cubic rhodium (Fm-3m), decohesion at a (111) layer of magnesium atoms substituting for rhodium, 4.0 Mg atoms/nm² (1 per 4 primitive surface cells), charge-neutral supercell, cleaved between atomic layers 2.19 Å apart
functional: PBEsol on rescaled r2SCAN geometries
remark: not checked against measurements; may be of another magnetic state
change in the rigid work of separation per Mg atom (from the pure crystal's): -0.38 eV
peak traction (in rigid separation, estimated at r2SCAN's peak opening): 34.7 GPa
relative change in the peak traction (from the pure crystal's, estimated at r2SCAN's peak opening): -8.4 %

AlN (P63mc), cleavage through a sheet of Mg on Al sites in the (10-10) plane, wurtzite structure, 1.62 Mg per nm² or 1 per 4 primitive cells of the plane, neutral cell, cut between atomic planes 1.79 Å apart, with Al and N outermost on both sides
functional: r2SCAN+rVV10 on r2SCAN geometries
remark: not checked against measurements
change in the rigid work of separation per Mg atom (from the pure crystal's): -1.87 eV
peak traction (in rigid separation, estimated at r2SCAN's peak opening): 42.2 GPa
relative change in the peak traction (from the pure crystal's, estimated at r2SCAN's peak opening): -6.9 %